Computed values

DFT-PBEsol gives TiSn2Si3O12 (P2) a mean atomic volume of 15.1 Å3/atom.